gas-phase dissociative ionization e⁻ + AlMe2(CH2Ph) → AlMe(CH2Ph)⁺ (rearranged) + CH3 + 2 e⁻ / CCSD(T)//ωB97X-D3(BJ) (remark: not checked against measurements) / Eth (thermochemical, 0 K) 9.33 eV